Within PET-MAD-S 1.6+D3(BJ) (machine-learned potential), Cl6 K2 Na1 Y1 in R-3 (remark: doubtful: the cell and its end members may not have kept one structure) is found to have an energy of mixing from K3YCl6 and Na3YCl6 in the R-3 structure of -20.09 meV/atom.